compound & symmetry & functional & remark & directionally averaged hole effective mass (harmonic mean) [m₀] \\
\hline
In2AlB2N5 & R3m & r²SCAN & doubtful & 0.563 \\